DFT results

NaHS [R3m], Te substituting for S, 1 in 12 | revTPSS (remark: doubtful: it includes the strain energy of another functional's geometry) | substitutional energy: 1.14 eV
AgCrTiS4 [P2/m], nickel replacing chromium, site fraction 1/4 | r²SCAN | substitutional energy: 2.02 eV
Mg3Zn5S5Te3 [P3m1], arsenic replacing sulfur (site 5 of 5), site fraction 1/15 | r²SCAN | substitutional energy: 2.07 eV
MgRh4ZnGa2 [P4/mmm], cobalt replacing zinc, site fraction 1/4 | GGA-PBEsol | substitutional energy: 1.49 eV
Zr3AlS [Cmcm], hafnium replacing zirconium (15-fold site), site fraction 1/18 | MACE-MPA-0 (machine-learned potential) (remark: doubtful: it relaxed to a cell whose proportions differ from the given one's by over 8%) | substitutional energy: 0.25 eV
ZrNb2VN4 [Pmm2], tungsten replacing niobium (site 1 of 2), site fraction 1/8 | AM05 (remark: doubtful: it includes the strain energy of another functional's geometry) | substitutional energy: 1.74 eV
Fr2CdTe2 [Ibam], indium replacing cadmium, site fraction 1/6 | GGA-PBEsol | substitutional energy: 0.80 eV
Hf3Te2 [I4/mmm], lead replacing hafnium (13-fold site), site fraction 1/15 | rev-vdW-DF2 (remark: doubtful: it includes the strain energy of another functional's geometry) | substitutional energy: 1.80 eV